MgPt9Sn2 in P4/mmm; r2SCAN meta-GGA; bare plasma frequency ω$_{pl}$: 3.00 eV; root-mean-square Fermi velocity: 3.05 ×10⁵ m/s; λ × ρ$_0$: 18.0 ×10⁻¹⁶ Ω m²; lowest Drude plasma frequency: 2.24 eV; Drude plasma energy (maximum over directions): 3.31 eV; resistivity–mean free path product along the best axis: 15.2 ×10⁻¹⁶ Ω m²